Simulation summary

| compound | system | theory | remark | ⁶⁷Zn Fermi contact parameter a [MHz] | axial hyperfine parameter b(⁶⁷Zn) (where A∥ = a + 2b) [MHz] |
|---|---|---|---|---|---|
| zinc oxide (ZnO) | substitutional lithium on the zinc site next to substitutional sodium on the zinc site, charge -1, spin 1/2, about C1 symmetry, nucleus: Zn with 4 O at 1.95 to 1.99 Å, 1.99 Å from the atom with the most spin | HSE06 | the isotropic part lacks core polarization | -18.9 | -1.81 |